## GaN, substitutional Al impurity at the Ga site, C3v-symmetric defect, net charge 0
RPBE at r2SCAN's lattice results
average Al–N bond length over 4 bonds to the defect Al: 1.891 Å